Relaxed structures from a DFT study of O on P's site at the Ga core of the Lomer edge dislocation in GaP (F-43m)

They can include metastable forms and reference structures, such as a clean host or a free molecule. Learned potentials proposed many of the starting structures, and made any amorphous part.

The defect in the dipole's cell (Ga280OP279, charge -1), relaxed in r2SCAN:
560
Lattice="19.1433 -19.3605 -1.9294 19.1434 19.3605 1.9258 0 0 15.4207" pbc="T T T"
P 13.885 -4.95 -0.068
Ga 19.163 -17.298 -0.003
P 21.183 -15.917 -0.004
P 17.378 -15.845 -0.004
Ga 19.663 -11.756 -0.004
Ga 23.493 -11.808 -0.003
Ga 15.91 -11.675 -0.007
Ga 12.145 -11.52 -0.005
P 25.489 -10.468 -0.002
P 21.599 -10.379 -0.004
P 10.208 -10.262 -0.006
P 14.075 -10.267 -0.007
P 17.815 -10.328 -0.008
Ga 8.335 -6.369 -0.03
Ga 12.127 -6.433 0.001
Ga 15.827 -6.259 -0.042
Ga 19.587 -6.213 -0.008
Ga 23.457 -6.203 -0.005
Ga 27.387 -6.147 -0.002
Ga 31.31 -6.148 -0.001
P 10.27 -5.101 -0.032
P 6.467 -5.025 0.009
P 17.638 -4.829 -0.009
P 21.463 -4.823 -0.006
P 25.361 -4.776 -0.002
P 33.334 -4.776 -0.004
P 29.349 -4.7 -0.002
Ga 8.93 -1.226 0.003
Ga 5.317 -0.787 0.003
Ga 15.103 -0.799 0.008
Ga 1.463 -0.71 0.001
Ga 18.947 -0.709 -0.004
Ga 22.841 -0.666 -0.003
Ga 35.857 -0.666 -0.005
Ga 26.771 -0.588 -0.004
Ga 31.924 -0.587 -0.004
Ga 11.33 -1.047 0.203
P 18.78 -18.644 1.925
Ga 17.598 -14.495 1.923
Ga 21.394 -14.549 1.925
P 23.406 -13.205 1.925
P 19.551 -13.121 1.923
P 15.837 -12.995 1.921
Ga 10.206 -8.971 1.919
Ga 14.072 -8.974 1.918
Ga 17.808 -8.972 1.908
Ga 21.603 -8.989 1.923
Ga 25.485 -9.035 1.925
P 8.296 -7.673 1.901
P 12.142 -7.713 1.923
P 15.921 -7.591 1.892
P 19.685 -7.582 1.92
P 23.534 -7.61 1.923
P 27.41 -7.585 1.926
Ga 10.217 -3.884 1.937
Ga 6.569 -3.716 1.935
Ga 13.858 -3.712 1.908
Ga 17.481 -3.48 1.926
Ga 21.301 -3.448 1.924
Ga 25.245 -3.371 1.925
Ga 33.456 -3.371 1.924
Ga 29.349 -3.254 1.924
P 4.917 -2.125 1.93
P 15.508 -2.126 1.932
P 19.293 -2.059 1.924
P 23.156 -2.033 1.925
P 35.546 -2.033 1.923
P 27.165 -1.929 1.923
P 31.534 -1.929 1.924
Ga 7.859 1.836 1.938
Ga 12.538 1.834 1.948
Ga 3.883 2.017 1.93
Ga 16.528 2.012 1.926
Ga 20.393 2.062 1.925
Ga 24.151 2.126 1.923
Ga 34.546 2.125 1.923
Ga 27.696 2.554 1.924
Ga 31 2.553 1.92
P 10.207 2.983 1.933
P 5.993 3.33 1.929
P 14.413 3.318 1.922
P 18.37 3.44 1.925
P 22.177 3.518 1.924
P 25.754 3.765 1.923
P 32.943 3.764 1.921
P 29.349 4.105 1.922
Ga 8.27 7.413 1.93
Ga 12.144 7.415 1.931
Ga 16.061 7.549 1.93
Ga 19.891 7.602 1.926
Ga 23.65 7.694 1.925
Ga 27.412 7.842 1.921
P 10.207 8.873 1.929
P 14.068 8.892 1.93
P 17.955 8.978 1.927
P 21.737 9.029 1.926
P 25.487 9.103 1.923
Ga 23.686 13.049 1.928
Ga 19.96 13.143 1.926
Ga 16.094 13.156 1.927
P 18.085 14.535 1.927
P 21.906 14.523 1.925
P 8.458 -2.437 1.95
P 11.974 -2.427 1.961
Ga 19.66 -11.752 3.846
Ga 15.912 -11.673 3.847
Ga 12.145 -11.515 3.847
P 10.206 -10.258 3.847
P 14.078 -10.264 3.846
P 17.813 -10.32 3.837
Ga 12.124 -6.421 3.848
Ga 15.874 -6.305 3.841
P 13.952 -5.02 3.835
P 30.466 1.282 3.849
Ga 33.043 5.082 3.848
Ga 29.349 5.348 3.849
P 27.418 6.563 3.849
P 31.281 6.562 3.848
Ga 25.507 10.411 3.839
Ga 19.162 -17.297 3.852
P 21.181 -15.915 3.853
P 17.377 -15.844 3.852
Ga 23.493 -11.809 3.853
P 25.49 -10.469 3.853
P 21.599 -10.379 3.851
Ga 8.295 -6.415 3.85
Ga 19.604 -6.218 3.851
Ga 23.467 -6.205 3.852
Ga 27.391 -6.147 3.853
Ga 31.311 -6.148 3.853
P 10.213 -5.165 3.855
P 6.461 -5.022 3.861
P 17.662 -4.839 3.851
P 21.478 -4.826 3.851
P 25.369 -4.776 3.853
P 33.333 -4.776 3.852
P 29.352 -4.699 3.852
Ga 8.988 -1.179 3.877
Ga 11.408 -1.164 3.9
Ga 5.312 -0.787 3.86
Ga 15.102 -0.785 3.861
Ga 1.457 -0.71 3.856
Ga 18.96 -0.709 3.853
Ga 22.849 -0.667 3.853
Ga 35.853 -0.666 3.851
Ga 26.776 -0.588 3.851
Ga 31.922 -0.587 3.851
P 7.418 0.518 3.862
P 12.994 0.517 3.869
P 3.514 0.672 3.858
P 16.9 0.671 3.854
P 20.779 0.719 3.854
P 24.65 0.807 3.851
P 34.05 0.805 3.851
P 28.231 1.282 3.852
Ga 10.208 4.455 3.865
Ga 6.152 4.715 3.858
Ga 14.254 4.708 3.859
Ga 18.161 4.807 3.855
Ga 21.959 4.87 3.852
Ga 25.656 5.083 3.85
P 8.248 5.964 3.857
P 12.164 5.964 3.858
P 16.146 6.146 3.855
P 20.002 6.238 3.853
P 23.721 6.37 3.851
Ga 10.207 10.32 3.857
Ga 14.071 10.323 3.858
Ga 17.947 10.366 3.856
Ga 21.733 10.367 3.854
P 16.019 11.749 3.855
P 23.616 11.738 3.855
P 12.146 11.774 3.856
P 19.865 11.771 3.854
Ga 18.259 15.912 3.855
Ga 22.084 15.879 3.855
P 20.269 17.299 3.854
P 18.782 -18.643 5.78
Ga 17.599 -14.493 5.779
Ga 21.393 -14.546 5.78
P 23.406 -13.205 5.782
P 19.55 -13.115 5.778
P 15.838 -12.993 5.776
Ga 10.207 -8.972 5.775
Ga 14.074 -8.975 5.774
Ga 17.828 -8.994 5.773
Ga 21.61 -8.991 5.78
Ga 25.488 -9.036 5.78
P 8.275 -7.704 5.777
P 12.144 -7.712 5.772
P 15.948 -7.624 5.768
P 19.695 -7.588 5.778
P 23.54 -7.612 5.78
P 27.413 -7.584 5.781
Ga 10.208 -3.882 5.78
Ga 6.572 -3.712 5.789
Ga 13.845 -3.711 5.764
Ga 17.48 -3.481 5.778
Ga 21.304 -3.449 5.779
Ga 25.247 -3.372 5.781
Ga 33.455 -3.371 5.779
Ga 29.35 -3.254 5.78
P 8.453 -2.43 5.796
P 11.963 -2.431 5.806
P 4.914 -2.127 5.786
P 15.504 -2.129 5.78
P 19.294 -2.061 5.779
P 23.159 -2.033 5.78
P 35.545 -2.033 5.779
P 27.167 -1.928 5.779
P 31.534 -1.929 5.779
Ga 7.857 1.836 5.79
Ga 12.55 1.841 5.798
Ga 3.881 2.019 5.786
Ga 16.533 2.017 5.784
Ga 20.397 2.066 5.782
Ga 24.153 2.127 5.779
Ga 34.545 2.125 5.778
Ga 27.697 2.555 5.78
Ga 31 2.554 5.776
P 10.207 2.981 5.789
P 5.99 3.331 5.786
P 14.421 3.326 5.79
P 18.375 3.443 5.783
P 22.181 3.521 5.78
P 25.755 3.766 5.779
P 32.943 3.765 5.777
P 29.349 4.106 5.778
Ga 8.27 7.411 5.786
Ga 12.145 7.411 5.788
Ga 16.057 7.539 5.789
Ga 19.891 7.601 5.782
Ga 23.654 7.699 5.775
Ga 27.411 7.844 5.776
P 10.207 8.87 5.785
P 14.067 8.889 5.786
P 17.951 8.973 5.784
P 21.737 9.029 5.782
P 25.49 9.112 5.768
Ga 19.954 13.141 5.782
Ga 23.682 13.053 5.783
Ga 16.092 13.156 5.783
P 18.081 14.535 5.782
P 21.896 14.521 5.782
Ga 19.166 -17.297 7.707
P 21.186 -15.916 7.708
P 17.38 -15.844 7.707
Ga 19.662 -11.754 7.708
Ga 23.493 -11.807 7.709
Ga 15.913 -11.674 7.704
Ga 12.145 -11.517 7.705
P 25.49 -10.468 7.709
P 21.6 -10.378 7.709
P 10.205 -10.261 7.702
P 14.078 -10.266 7.701
P 17.816 -10.325 7.707
Ga 8.295 -6.418 7.707
Ga 12.127 -6.425 7.697
Ga 15.882 -6.313 7.698
Ga 19.606 -6.218 7.705
Ga 23.468 -6.205 7.707
Ga 27.392 -6.147 7.708
Ga 31.311 -6.148 7.709
P 10.213 -5.172 7.697
P 6.466 -5.018 7.718
P 13.961 -5.033 7.682
P 17.664 -4.84 7.704
P 21.48 -4.826 7.706
P 25.37 -4.776 7.708
P 33.334 -4.776 7.707
P 29.352 -4.699 7.708
Ga 8.999 -1.183 7.721
Ga 11.418 -1.18 7.738
Ga 5.319 -0.785 7.712
Ga 15.103 -0.791 7.709
Ga 1.46 -0.709 7.711
Ga 18.96 -0.709 7.707
Ga 22.85 -0.666 7.708
Ga 35.855 -0.666 7.706
Ga 26.776 -0.588 7.707
Ga 31.923 -0.587 7.707
P 7.428 0.515 7.716
P 12.995 0.508 7.72
P 3.518 0.671 7.713
P 16.899 0.669 7.709
P 20.779 0.718 7.709
P 24.65 0.808 7.707
P 34.051 0.806 7.706
P 28.232 1.282 7.707
P 30.467 1.282 7.704
Ga 10.21 4.45 7.716
Ga 6.154 4.713 7.716
Ga 14.249 4.694 7.73
Ga 18.161 4.808 7.712
Ga 21.961 4.874 7.707
Ga 25.655 5.085 7.706
Ga 33.043 5.085 7.703
Ga 29.35 5.35 7.704
P 8.249 5.962 7.715
P 12.164 5.961 7.717
P 16.141 6.139 7.721
P 20.002 6.239 7.71
P 23.724 6.377 7.706
P 27.417 6.565 7.703
P 31.281 6.566 7.702
Ga 10.208 10.32 7.712
Ga 14.071 10.324 7.712
Ga 17.947 10.367 7.71
Ga 21.731 10.369 7.71
Ga 25.49 10.391 7.705
P 16.018 11.749 7.71
P 23.614 11.74 7.711
P 12.146 11.775 7.711
P 19.863 11.771 7.71
Ga 18.257 15.912 7.71
Ga 22.082 15.88 7.71
P 20.267 17.299 7.71
P 18.793 -18.645 9.635
Ga 17.599 -14.494 9.634
Ga 21.395 -14.548 9.635
P 23.407 -13.205 9.636
P 19.552 -13.12 9.635
P 15.838 -12.994 9.632
Ga 10.204 -8.976 9.631
Ga 14.073 -8.979 9.629
Ga 17.818 -8.983 9.637
Ga 21.605 -8.988 9.637
Ga 25.486 -9.035 9.636
P 8.286 -7.69 9.646
P 12.142 -7.722 9.619
P 15.933 -7.609 9.639
P 19.688 -7.584 9.636
P 23.536 -7.61 9.636
P 27.411 -7.584 9.636
Ga 10.226 -3.895 9.616
Ga 6.589 -3.705 9.645
Ga 13.856 -3.73 9.602
Ga 17.478 -3.479 9.629
Ga 21.302 -3.448 9.633
Ga 25.246 -3.371 9.636
Ga 33.457 -3.371 9.634
Ga 29.35 -3.253 9.636
P 4.927 -2.125 9.64
P 15.504 -2.132 9.633
P 19.294 -2.061 9.633
P 23.157 -2.033 9.636
P 35.549 -2.032 9.634
P 27.166 -1.928 9.635
P 31.536 -1.929 9.635
Ga 7.874 1.834 9.641
Ga 3.888 2.018 9.639
Ga 16.526 2.013 9.637
Ga 20.394 2.064 9.636
Ga 24.151 2.127 9.634
Ga 34.548 2.127 9.633
Ga 27.697 2.555 9.635
Ga 31.001 2.555 9.631
P 10.208 2.974 9.646
P 5.999 3.324 9.644
P 18.37 3.44 9.639
P 22.178 3.521 9.635
P 25.754 3.766 9.634
P 32.944 3.765 9.631
P 29.349 4.107 9.631
Ga 8.27 7.413 9.64
Ga 12.144 7.414 9.641
Ga 16.061 7.548 9.641
Ga 19.892 7.603 9.637
Ga 23.651 7.696 9.637
Ga 27.41 7.843 9.631
P 10.207 8.873 9.64
P 14.067 8.891 9.64
P 17.954 8.978 9.638
P 21.737 9.031 9.638
P 25.487 9.107 9.638
Ga 19.956 13.142 9.638
Ga 23.687 13.056 9.64
Ga 16.093 13.156 9.638
P 18.082 14.535 9.638
P 21.899 14.522 9.638
P 8.48 -2.43 9.654
P 11.985 -2.446 9.663
Ga 12.526 1.774 9.671
P 14.396 3.291 9.665
Ga 12.123 -6.443 11.542
Ga 19.166 -17.297 11.562
P 21.187 -15.917 11.562
P 17.38 -15.845 11.562
Ga 19.663 -11.756 11.562
Ga 23.494 -11.807 11.563
Ga 15.911 -11.674 11.56
Ga 12.145 -11.52 11.56
P 25.49 -10.468 11.564
P 21.599 -10.379 11.563
P 10.207 -10.261 11.56
P 14.076 -10.267 11.558
P 17.816 -10.327 11.561
Ga 8.313 -6.397 11.577
Ga 15.853 -6.289 11.572
Ga 19.591 -6.214 11.564
Ga 23.459 -6.203 11.564
Ga 27.388 -6.146 11.564
Ga 31.311 -6.148 11.564
P 10.242 -5.145 11.562
P 6.47 -5.02 11.569
P 13.917 -5.004 11.552
P 17.643 -4.832 11.561
P 21.466 -4.823 11.563
P 25.363 -4.775 11.564
P 33.334 -4.776 11.562
P 29.35 -4.7 11.563
Ga 9.045 -1.218 11.596
Ga 5.351 -0.786 11.564
Ga 15.104 -0.78 11.553
Ga 1.474 -0.709 11.566
Ga 18.951 -0.708 11.559
Ga 22.843 -0.666 11.563
Ga 35.861 -0.666 11.561
Ga 26.772 -0.587 11.562
Ga 31.925 -0.587 11.562
P 12.974 0.424 11.627
P 7.483 0.501 11.571
P 3.541 0.667 11.568
P 16.9 0.671 11.563
P 20.774 0.716 11.565
P 24.646 0.807 11.562
P 34.056 0.806 11.561
P 28.231 1.282 11.562
P 30.467 1.281 11.558
Ga 10.209 4.455 11.566
Ga 6.154 4.716 11.567
Ga 14.256 4.711 11.568
Ga 18.161 4.809 11.565
Ga 21.959 4.871 11.563
Ga 25.656 5.084 11.562
Ga 33.044 5.083 11.559
Ga 29.35 5.348 11.559
P 8.25 5.964 11.568
P 12.165 5.965 11.569
P 16.147 6.149 11.568
P 20.002 6.239 11.564
P 23.721 6.372 11.564
P 27.418 6.564 11.56
P 31.282 6.563 11.558
Ga 10.207 10.321 11.567
Ga 14.071 10.325 11.567
Ga 17.949 10.369 11.566
Ga 21.733 10.369 11.565
Ga 25.499 10.401 11.568
P 16.019 11.75 11.566
P 23.616 11.74 11.566
P 12.146 11.776 11.566
P 19.866 11.773 11.566
Ga 18.262 15.913 11.565
Ga 22.092 15.882 11.565
P 20.275 17.3 11.565
Ga 11.475 -1.37 11.707
O 11.926 -2.676 13.245
Ga 13.598 -3.613 13.412
P 18.785 -18.644 13.489
Ga 17.599 -14.495 13.489
Ga 21.395 -14.549 13.49
P 23.407 -13.206 13.49
P 19.552 -13.121 13.489
P 15.837 -12.996 13.487
Ga 10.21 -8.975 13.488
Ga 14.067 -8.978 13.486
Ga 17.82 -8.987 13.488
Ga 21.605 -8.989 13.49
Ga 25.485 -9.035 13.491
P 8.287 -7.696 13.492
P 12.142 -7.71 13.485
P 15.933 -7.616 13.485
P 19.687 -7.585 13.489
P 23.535 -7.611 13.49
P 27.411 -7.584 13.491
Ga 10.367 -3.805 13.454
Ga 6.608 -3.733 13.504
Ga 17.384 -3.483 13.486
Ga 21.26 -3.446 13.489
Ga 25.229 -3.371 13.491
Ga 33.46 -3.37 13.489
Ga 29.346 -3.254 13.49
P 8.524 -2.466 13.503
P 4.963 -2.129 13.493
P 15.355 -2.125 13.483
P 19.219 -2.066 13.488
P 23.127 -2.035 13.491
P 35.555 -2.033 13.488
P 27.153 -1.929 13.489
P 31.537 -1.928 13.489
Ga 7.874 1.84 13.49
Ga 12.545 1.84 13.488
Ga 3.889 2.018 13.493
Ga 16.529 2.018 13.489
Ga 20.394 2.065 13.491
Ga 24.151 2.127 13.489
Ga 34.548 2.125 13.488
Ga 27.697 2.554 13.489
Ga 31 2.553 13.486
P 10.213 2.985 13.498
P 5.999 3.328 13.494
P 14.417 3.324 13.495
P 18.373 3.443 13.493
P 22.178 3.52 13.49
P 25.755 3.765 13.489
P 32.944 3.764 13.486
P 29.349 4.105 13.487
Ga 8.271 7.414 13.495
Ga 12.144 7.416 13.495
Ga 16.061 7.549 13.494
Ga 19.891 7.602 13.492
Ga 23.651 7.694 13.491
Ga 27.412 7.843 13.488
P 10.207 8.873 13.495
P 14.067 8.892 13.495
P 17.954 8.978 13.493
P 21.737 9.029 13.492
P 25.487 9.104 13.492
Ga 19.96 13.144 13.493
Ga 23.689 13.054 13.494
Ga 16.095 13.157 13.493
P 18.086 14.536 13.493
P 21.906 14.524 13.493
P 7.428 0.524 15.421
P 13.004 0.497 15.403
P 3.521 0.671 15.421
P 16.889 0.668 15.414
P 20.77 0.715 15.416
P 24.644 0.806 15.416
P 34.053 0.805 15.416
P 28.23 1.281 15.417
P 30.466 1.281 15.413
Ga 10.211 4.458 15.426
Ga 6.155 4.715 15.422
Ga 14.256 4.715 15.421
Ga 18.161 4.81 15.421
Ga 21.959 4.871 15.418
Ga 25.655 5.083 15.416
Ga 33.043 5.081 15.414
Ga 29.35 5.347 15.415
P 8.25 5.965 15.423
P 12.165 5.968 15.424
P 16.148 6.151 15.422
P 20.002 6.239 15.419
P 23.721 6.371 15.418
P 27.418 6.563 15.415
P 31.282 6.562 15.413
Ga 10.207 10.321 15.422
Ga 14.071 10.325 15.422
Ga 17.949 10.369 15.42
Ga 21.732 10.367 15.42
Ga 25.497 10.398 15.419
P 16.019 11.749 15.421
P 23.615 11.738 15.42
P 12.145 11.776 15.421
P 19.866 11.773 15.42
Ga 18.271 15.913 15.42
Ga 22.112 15.882 15.419
P 20.29 17.298 15.419
